Calculated properties

HZO (I41/a, tetragonal) by DFT (PBEsol) => energy relative to the Pmmn structure -0.22 meV/atom
Ni3Fe (Fm-3m, cubic) by EAM (force field) => energy relative to the Pmmn structure 91.85 meV/atom
tantalum pentoxide (I4/mmm, tetragonal) by DFT (PBE) => energy relative to the Pmmn structure 111.0 meV/atom